First-principles data

AlGa5N6 [P3m1], +0.8% biaxial strain in the (0001) plane / PBEsol / a-axis length 3.195 Å / unit cell dimension c 15.40 Å / mass density 5.605 g/cm³ / average nearest-neighbour interatomic distance 1.939 Å / minimum first-shell distance around N 1.898 Å / longest N–neighbour distance in the first coordination sphere 1.960 Å